bismuth at the Σ5 (001) twist grain boundary in body-centered cubic molybdenum, substituting on the most compressed Mo site, one solute atom per 0.99 nm² | r²SCAN (remark: this method missed its lab check) | energy change on moving the solute from a substitutional site in bulk Mo to the segregation site -0.44 eV